Calculated properties

PET-MAD, on structures that it relaxed and DFT didn't run on Zr2ZnAs [P21/m], (100) surface (remark: on (100), with the saddle 2.05 eV below the gas) finished: energy barrier for dissociating gaseous CO on the surface from a machine learning force field (MLFF), with structures optimised by the same model = 0.00 eV
PET-MAD, on structures that it relaxed and DFT didn't run on orthorhombic HfCuGe [Pnma, no. 62], (010) face (remark: on (010), with the saddle 0.83 eV below the gas) finished: energy barrier for dissociating gaseous CO on the surface from a machine learning force field (MLFF), with structures optimised by the same model = 0.00 eV
PET-MAD, on structures that it relaxed and DFT didn't run on orthorhombic TiWB [Cmcm, no. 63], (010) face (remark: on the Ti side of (010), with the saddle 3.45 eV below the gas) finished: energy barrier for dissociating gaseous CO on the surface from a machine learning force field (MLFF), with structures optimised by the same model = 0.00 eV
PET-MAD, on structures that it relaxed and DFT didn't run on tetragonal TiTaSb [I4/mmm, no. 139], (001) face (remark: on (001), C next to Sb, Ta and Ti, O to Ti) finished: energy barrier for dissociating gaseous CO on the surface from a machine learning force field (MLFF), with structures optimised by the same model = 1.90 eV, activation energy for CO* dissociation (ML potential energies and geometries) = 3.19 eV, ETS for CO dissociation (relaxed and evaluated with an ML potential) = 1.90 eV, dissociative adsorption energy of CO with fragments on neighboring sites, relaxed and evaluated with a machine-learned potential = 0.38 eV
PET-MAD, on structures that it relaxed and DFT didn't run on FeCo4Ni4 [I4/mmm], (301) surface (remark: on (301), with the saddle 0.34 eV below the gas) finished: energy barrier for dissociating gaseous CO on the surface from a machine learning force field (MLFF), with structures optimised by the same model = 0.00 eV